Computed values

CdGaAsS (R3m)
functional: HSE06
formation energy: -0.60 eV per atom